Compound; Symmetry; Functional; Formation energy [eV/atom]
ScGaS2Se; P2/m; DFT (PBEsol); -1.0
Cr2AgTe4; Fd-3m; PET-OMat-S (machine-learned potential); -0.2